First-principles data

CuFeBr2I2 [P1] was studied in SCAN0, where its calculated band gap equals 2.9 eV.
Within GW (G0W0 from HSE06), Ge2H7NS [Cc] is found to have a calculated band gap of 5.1 eV.
Within HSEsol, MnPdSb4 [P2/m] (spins up-up-down-down) is found to have a calculated band gap of 0.0 eV.
La2CCl2 [P-3m1] (on the lattice of Gd2CCl2) was studied in HISS, where its calculated band gap equals 1.0 eV.
Within DFT-PBEsol, ordered In0.6Al0.4P0.6Sb0.4 [Imm2] is found to have a calculated band gap of 0.5 eV.
ZrSiC2 [P3m1] was studied in HSE06@PBE, where its calculated band gap equals 1.1 eV.
Within GLLB-SC, ordered InTa0.5Nb0.5O4 [P2] (biaxially strained by -1.2% in the (010) plane) is found to have a calculated band gap of 6.0 eV.
Within MS1, Cs2BaCdAs2 [Pccm] is found to have a calculated band gap of 0.9 eV.
Within r2SCAN-L, Ti8V [I4/mmm] is found to have a calculated band gap of 0.0 eV.
Within HSE06+D3, SbAs3Se6 [P21/m] (-1.6% strain applied along the [100] axis) is found to have a calculated band gap of 0.9 eV.
Within DFT-HSE06, CdIn4P4Se [R3m] is found to have a calculated band gap of 1.2 eV.
RbKSrCr2O8 [R3m] (biaxially strained by +3% in the (0001) plane) was studied in DD-PBE0, where its calculated band gap equals 6.2 eV.
Within HISS, ordered Hf0.25Zr0.25Ti0.5SSe [C2/m] (at 4 GPa) is found to have a calculated band gap of 0.5 eV.
In the lab, unstrained Cu2ZnSiTe4 (tetragonal, I-42m) shows a band gap of 1.47 eV. Within DFT-r2SCAN, stannite Cu2ZnSiTe4 (under uniaxial strain of +3% in the [110] direction, other dimensions fixed) is found to have a calculated band gap of 0.2 eV.
K2CaCl4 [I4/mmm] was studied in DD-PBE0, where its calculated band gap equals 8.1 eV.
Within DFT-r2SCAN, BiSbOTe2 [Cmc21] is found to have a calculated band gap of 0.4 eV.